Q: What does PET-OMat-S (machine-learned potential) give for Zn₃SSeTe (space group P3m1, no. 156) (-0.75% biaxial strain parallel to (0001))?
A: The energy relative to the unstrained structure is 0.898 meV atom⁻¹ and the ⟨σ∥⟩ (tension positive) is -0.806 GPa.

Task: estimate the PET-OMAD-S (machine-learned potential) result for PtNiSi₂ (space group Pmn2₁, no. 31) (ε_[010] = +3%, uniaxial).
Answer: volume 14 Å^3/atom

Q: What does HSE06@PBE give for a 2D form of ordered W₀.₅Mo₀.₅Se₂ (at the lattice parameters of WMoS₄)?
A: The computed direct gap Eg,dir is 1.904 eV.

Q: What does GFN1-xTB (tight binding) give for Ge₃Si₂C (space group Cm, no. 8) ([001], [010] shear strain component = +1.5%) (remark: doubtful: the cells may differ in a second way, such as a distortion that only some of them made, so their differences needn't come from the stated change)?
A: The energy relative to the unstrained structure is 0.046 meV atom⁻¹.